formula	symmetry	theory	BEEF-vdW-computed energy of adsorption for CO [eV]
TaMoN(001) surface	P4/nmm	BEEF-vdW, on RPBE's structures	-0.86
Ta₂AlC MAX phase(0001) surface	-	BEEF-vdW, on RPBE's structures	-2.45